DFT results

[DFT (r2SCAN)] Ni3P-type Ta3Ge(110): work function = 3.87 eV
[DFT (r2SCAN)] Zr5Rh (Cmcm), (011) surface: work function = 3.67 eV
[DFT (r2SCAN)] Ca2Pt12Si7 (P-3), (10-11) surface: work function = 4.31 eV
[DFT (r2SCAN)] tetragonal Ca2Cu6As5(105) (I4/mmm, No. 139): work function = 4.59 eV
[DFT (r2SCAN)] triclinic Ti2Ta3W(112) (P-1, No. 2): work function = 4.72 eV
[DFT (r2SCAN)] orthorhombic Mn3Co(010) (Cmcm, No. 63): work function = 4.65 eV
[DFT (r2SCAN)] CaF2-type PtAl2(211): work function = 4.21 eV
[DFT (r2SCAN)] orthorhombic HoNiGe(201) (Pnma, No. 62), non-spin-polarized: work function = 3.51 eV
[DFT (r2SCAN)] MnNiAl2 (P4/mmm), (102) surface: work function = 4.72 eV
[DFT (r2SCAN)] hexagonal GdZnGe(11-28) (P63/mmc, No. 194): work function = 3.80 eV
[DFT (r2SCAN)] hexagonal Hf5Si3(0001) (P63/mcm, No. 193), a different cut: work function = 3.41 eV
[DFT (r2SCAN)] monoclinic Fe8Co2Ga(20-1) (C2/m, No. 12): work function = 4.59 eV
[DFT (r2SCAN)] Mo4N3 (P63/mmc), (10-10) surface: work function = 4.92 eV
[DFT (r2SCAN)] tetragonal Li2NiGe2(001) (I41/amd, No. 141), non-spin-polarized: work function = 3.09 eV
[r2SCAN+rVV10] tetragonal Zr4Ir(110) (I4/m, No. 87): work function = 3.72 eV
[r2SCAN+rVV10] AgSbTe (C2/m), (100) surface: work function = 4.59 eV